Calculated properties

With r²SCAN+D4, we obtain for the (11-20) AlCdSbSe surface (R3m) (slab thickness = 19.5 Å) an EA of 4.0 eV. Calculations on the (010) ZnBa₂NAs surface (P2₁/m) (slab thickness = 4.1 Å) with BEEF-vdW yield an EA of 2.1 eV. With AM05, we obtain for the (100) In₂CuAsSe₂ surface (I-4m2) (slab thickness = 8.4 Å) an EA of 4.3 eV. Calculations on the (001) AlLiSi₂O₆ surface (C2/c) (slab thickness = 9.8 Å) with HSE06 yield an EA of 2.4 eV. Calculations on a neutral S vacancy in a sheet of InGa3Se3S (48-atom cell) with HSE06 (remark: doubtful) yield an EA of 4.4 eV. With r2SCAN, we obtain for the (001) InCsBr₂ surface (C2/c) (slab thickness = 6.7 Å) an EA of 1.8 eV. With PBEsol, we obtain for a (100)-oriented film of AuKBr₃ (ca. 11 Å thick, in the ordered crystal's own setting, outermost Br sites occupied by Cl) an EA of 5.0 eV. With rev-vdW-DF2, we obtain for the (010) PdCsBr₃ surface (C2/m) (slab thickness = 5.4 Å) an EA of 4.6 eV. Calculations on the (001) GaFrS₂ surface (C2/c) (slab thickness = 5.4 Å) with HSE06 yield an EA of 1.8 eV. Calculations on the (010) Zn₂Ba₃P₄ surface (C2/m) (slab thickness = 6.5 Å) with HSE03 (remark: doubtful: the cells may differ in a second way, such as a distortion that only some of them made, so their differences needn't come from the stated change) yield an EA of 2.8 eV. Calculations on the (100) ordered AlP₀.₄As₀.₆ surface (C2) (slab thickness = 8.8 Å) with r²SCAN+D4 yield an EA of 4.6 eV. With r2SCAN, we obtain for the (11-20) Cd₃Mg₂S₄Te surface (R3m) (slab thickness = 8.3 Å) an EA of 3.9 eV. Calculations on the (11-20) ZnHgSeTe surface (P3m1) (slab thickness = 10.7 Å) with HISS yield an EA of 4.1 eV. Calculations on the (010) CdAg₂SiSSe₃ surface (Cm) (slab thickness = 12.2 Å) with PBEsol yield an EA of 4.6 eV. With HSE12s, we obtain for the (100) Cu₂CaGeSe₄ surface (I-42m) (slab thickness = 6.1 Å) an EA of 3.6 eV. With PBEsol, we obtain for the (001) TaZrN₃ surface (Pnma) (slab thickness = 12.0 Å) an EA of 4.7 eV.